Simulation summary

According to r2SCAN, the (100) surface plane of Al1 Ga1 In2 Te4 (C2, no. 5) (10.5 Å film) (remark: doubtful: the cells may differ in a second way, such as a distortion that only some of them made, so their differences needn't come from the stated change) has a surface formation energy of 0.29 J m⁻².

At the PBEsol+U level, the (010) surface plane of Fe1 S1 Se1 (P2$_1$/c, no. 14) (11.0 Å film) (remark: doubtful: it includes the strain energy of another functional's geometry) shows a surface formation energy of 1.14 J m⁻².